DFT results

NaBa2As [R-3m] | HSE06 | calculated band gap: 0.0 eV
strontium silicofluoride (SrSiF6) [No. 216] | PBE | density: 3.31 g/cm³ | energy above competing phases: 21 meV/atom | cohesive energy: 5.10 eV/atom
plumbous iodide (PbI2) [No. 194] | r²SCAN+rVV10 | net moment: 0.0 μB per atom
NiLaAsO [No. 129] | r²SCAN | energy of formation: -2.0 eV per atom